Within PBE0-D3(BJ)//ωB97X-D3(BJ), the gas-phase dissociative ionization e⁻ + Hf(NMe2)(OH)2 → Hf(OH)2⁺ + NMe2 + 2 e⁻ (remark: not checked against measurements) is found to have a thermochemical threshold energy at 0 K of 10.21 eV.

Within PBE0-D3(BJ)//ωB97X-D3(BJ), the gas-phase dissociative ionization e⁻ + Ru(Me-amd)(CO) → Ru(Me-amd)⁺ + CO + 2 e⁻ (Me-amd: N,N'-dimethylacetamidinato) (remark: not checked against measurements) is found to have a thermochemical threshold energy at 0 K of 8.41 eV.

the formation of the GaH⁺/OH⁻ ion pair in electron collisions with free GaH(OH) molecules was studied in ωB97M-V//ωB97X-D3(BJ) (remark: not checked against measurements), where its thermochemical threshold energy at 0 K equals 9.59 eV.

electron-impact ion-pair formation from gas-phase TiCl4 giving TiCl3⁺ and Cl⁻ was studied in CCSD(T)//ωB97X-D3(BJ) (remark: not checked against measurements; some of this molecule's thresholds have a large triples correction), where its thermochemical threshold energy at 0 K equals 9.30 eV.

Within B2GP-PLYP-D3(BJ)//ωB97X-D3(BJ), the reaction CHClI2(g) + e⁻ → CClI2⁻(g) + H(g) (remark: not checked against measurements) is found to have a thermochemical threshold energy at 0 K of 1.55 eV.

Within PBE0-D3(BJ)//ωB97X-D3(BJ), H-atom loss on electron ionization of gaseous Ti(O)H2 (products: Ti(O)H⁺ + H + 2 e⁻) (remark: not checked against measurements) is found to have a thermochemical threshold energy at 0 K of 10.24 eV.

the gas-phase dissociative electron attachment e⁻ + SnCl2(PMe3) → SnCl(PMe3) + Cl⁻ was studied in ωB97M-V//ωB97X-D3(BJ) (remark: not checked against measurements), where its thermochemical threshold energy at 0 K equals 0.45 eV.

Within PBE0-D3(BJ)//ωB97X-D3(BJ), the gas-phase dissociative ionization e⁻ + IrCp(PMe3) → Ir(PMe3)⁺ + Cp + 2 e⁻ (remark: not checked against measurements) is found to have a thermochemical threshold energy at 0 K of 9.71 eV.

Within r2SCAN-D4//ωB97X-D3(BJ), the gas-phase dissociative electron attachment e⁻ + SnMe(OH) → Sn(OH) + CH3⁻ (remark: not checked against measurements) is found to have a thermochemical threshold energy at 0 K of 2.40 eV.

Within CCSD(T)//ωB97X-D3(BJ), the reaction GeF(OH)3(g) + e⁻ → Ge(OH)3⁻(g) + F(g) (remark: not checked against measurements) is found to have a thermochemical threshold energy at 0 K of 3.09 eV.

Within PBE0-D3(BJ)//ωB97X-D3(BJ), the gas-phase dissociative electron attachment e⁻ + SiH2(iBu) → SiH2⁻ + iBu (remark: not checked against measurements) is found to have a thermochemical threshold energy at 0 K of 1.54 eV.

Within ωB97M-V//ωB97X-D3(BJ), the gas-phase ion-pair formation e⁻ + InHEt2 → InHEt⁺ + C2H5⁻ + e⁻ (remark: not checked against measurements) is found to have a thermochemical threshold energy at 0 K of 8.84 eV.

Within ωB97M-V//ωB97X-D3(BJ), the gas-phase dissociative ionization e⁻ + ZnH(OMe) → Zn(OMe)⁺ + H + 2 e⁻ (remark: not checked against measurements) is found to have a thermochemical threshold energy at 0 K of 11.89 eV.

Within B2GP-PLYP-D3(BJ)//ωB97X-D3(BJ), I-atom loss on electron ionization of gaseous GaBr2I (products: GaBr2⁺ + I + 2 e⁻) (remark: not checked against measurements) is found to have a thermochemical threshold energy at 0 K of 10.66 eV.

the gas-phase dissociative electron attachment e⁻ + SnMe3(OMe) → SnMe3 + OCH3⁻ was studied in B2GP-PLYP-D3(BJ)//ωB97X-D3(BJ) (remark: not checked against measurements), where its thermochemical threshold energy at 0 K equals 2.03 eV.

Within ωB97M-V//ωB97X-D3(BJ), the gas-phase ion-pair formation e⁻ + PbMe → Pb⁺ + CH3⁻ + e⁻ (remark: not checked against measurements) is found to have a thermochemical threshold energy at 0 K of 8.50 eV.

neutral loss of AsH3 on electron ionization of gaseous WOF4(AsH3) (products: WOF4⁺ + AsH3 + 2 e⁻) was studied in B2GP-PLYP-D3(BJ)//ωB97X-D3(BJ) (remark: not checked against measurements), where its thermochemical threshold energy at 0 K equals 13.58 eV.

Within ωB97M-V//ωB97X-D3(BJ), the gas-phase dissociative ionization e⁻ + HfCp2(NH2) → HfCp2 + NH2⁺ + 2 e⁻ (remark: not checked against measurements; a ground state's spin is unsure) is found to have a thermochemical threshold energy at 0 K of 15.74 eV.

the gas-phase dissociative electron attachment e⁻ + LaH(OMe)2 → La(OMe)2 + H⁻ was studied in CCSD(T)//ωB97X-D3(BJ) (remark: not checked against measurements), where its thermochemical threshold energy at 0 K equals 2.03 eV.

the gas-phase dissociative ionization e⁻ + NHiPr → MeCH=NH + CH3⁺ + 2 e⁻ (parent molecule: isopropylaminyl radical) was studied in ωB97M-V//ωB97X-D3(BJ) (remark: not checked against measurements), where its thermochemical threshold energy at 0 K equals 10.44 eV.

Within ωB97M-V//ωB97X-D3(BJ), the reaction ReO2Cl(g) + e⁻ → ReOCl⁻(g) + O(g) (remark: not checked against measurements) is found to have a thermochemical threshold energy at 0 K of 4.46 eV.

Within CCSD(T)//ωB97X-D3(BJ), neutral loss of OH on electron ionization of gaseous SiCl2(OH)2 (products: SiCl2(OH)⁺ + OH + 2 e⁻) (remark: not checked against measurements) is found to have a thermochemical threshold energy at 0 K of 13.19 eV.

Within ωB97M-V//ωB97X-D3(BJ), F⁻ formation via the gas-phase ion-pair process GeF + e → F⁻ + Ge⁺ + e (remark: not checked against measurements) is found to have a thermochemical threshold energy at 0 K of 9.60 eV.

Within PBE0-D3(BJ)//ωB97X-D3(BJ), the gas-phase dissociative ionization e⁻ + Rh(C5Me5)(CO)2 → Rh(C5Me5)(CO)⁺ + CO + 2 e⁻ (remark: not checked against measurements) is found to have a thermochemical threshold energy at 0 K of 8.32 eV.

the gas-phase ion-pair formation e⁻ + CHF2CF2CH2F → CHF2CF2CH2⁺ (rearranged) + F⁻ + e⁻ (parent molecule: 1,1,2,2,3-pentafluoropropane) was studied in r2SCAN-D4//ωB97X-D3(BJ) (remark: not checked against measurements), where its thermochemical threshold energy at 0 K equals 9.15 eV.

the gas-phase dissociative electron attachment e⁻ + Si3Cl8 → Si(SiCl3)Cl2⁻ + SiCl3 (parent molecule: octachlorotrisilane) was studied in ωB97M-V//ωB97X-D3(BJ) (remark: not checked against measurements), where its thermochemical threshold energy at 0 K equals 0.02 eV.

the gas-phase dissociative ionization e⁻ + MgCp(SMe) → Mg(SMe)⁺ + Cp + 2 e⁻ was studied in B2GP-PLYP-D3(BJ)//ωB97X-D3(BJ) (remark: not checked against measurements), where its thermochemical threshold energy at 0 K equals 10.60 eV.

the gas-phase ion-pair formation e⁻ + Rh(C5Me5) → Rh⁻ + C5Me5⁺ + e⁻ was studied in ωB97M-V//ωB97X-D3(BJ) (remark: not checked against measurements; an atom's spin-orbit lowering may be too small), where its thermochemical threshold energy at 0 K equals 8.89 eV.

the appearance of Cl⁺ from gaseous GeHF2Cl under electron impact (co-products: GeHF2 + 2 e⁻) was studied in PBE0-D3(BJ)//ωB97X-D3(BJ) (remark: not checked against measurements), where its thermochemical threshold energy at 0 K equals 17.03 eV.

dissociative electron attachment to gas-phase Fe(allyl) yielding allyl⁻ and Fe was studied in ωB97M-V//ωB97X-D3(BJ) (remark: not checked against measurements; a ground state's spin is unsure), where its thermochemical threshold energy at 0 K equals 0.60 eV.

Within r2SCAN-D4//ωB97X-D3(BJ), the gas-phase dissociative electron attachment e⁻ + ScMe2(OH) → ScMe2 + OH⁻ (remark: not checked against measurements) is found to have a thermochemical threshold energy at 0 K of 3.75 eV.

the gas-phase ion-pair formation e⁻ + GeMe3(NEtMe) → GeMe3⁻ + NEtMe⁺ (rearranged) + e⁻ was studied in r2SCAN-D4//ωB97X-D3(BJ) (remark: not checked against measurements), where its thermochemical threshold energy at 0 K equals 7.13 eV.